Task: estimate the HSE06 result for a normal Si-Si linkage near the interface of Si-lattice-matched strained Si0.75Ge0.25(001) with SiO2 (1.4 Å into the Si0.75Ge0.25 from interface 1, at a site bonded to 1 O + 3 Si) (remark: one site in one model; one charge is only metastable; this method missed its lab check).
Answer: transition level above valence band of Si0.75Ge0.25 (+2/0) -0.84 eV, transition level below conduction band of Si0.75Ge0.25 (+2/0) 1.75 eV, transition level above valence band of amorphous SiO2 (+2/0) 2.90 eV and transition level below conduction band of amorphous SiO2 (+2/0) 4.57 eV